Within r2SCAN, the rubidium barium actinium fluoride RbBa2AcF8 [No. 119] is found to have a basal-plane hole effective mass of 12 m_e and a hole effective mass along the c axis of 26 m_e.
Within r2SCAN, LaMgNiZn2 intermetallic [No. 44] is found to have an unscreened plasma frequency of 5.17 eV, a v_F,rms of 5.69 ×10⁵ m/s, an electrical resistivity times electron MFP of 10.8 ×10⁻¹⁶ Ω m², a lowest free-carrier plasma energy of 4.74 eV, a largest intraband plasma frequency of 5.43 eV and a resistivity–mean free path product along the best axis of 9.71 ×10⁻¹⁶ Ω m².